Computed values

BaNi3V2O8(OH)2 (R-3m) by r2SCAN+U => calculated electronic band gap 2.73 eV
two-layer pseudowollastonite (CaSiO₃) by r2SCANh => calculated electronic band gap 6.34 eV
Al2CS (I-42d) by evGW0 => calculated electronic band gap 3.08 eV
rock-salt SnS by r2SCAN meta-GGA => calculated electronic band gap 0.00 eV; vs measured: SnS (orthorhombic, distorted NaCl): band gap 1.09 eV (300 K, direct)